First-principles data

When a neutral Yb vacancy in YbCoIn5 (P4/mmm) (28-atom cell, from the pure elements) is calculated with PBEsol, the E_form is 2.35 eV. When the Zn(Te)^{0} defect (site 2 of 6) in Cd3Zn5Te8 (Pmm2) (32-atom cell) is calculated with LDA (remark: doubtful), the calculated maximum gap around the Fermi energy is 0.377 eV.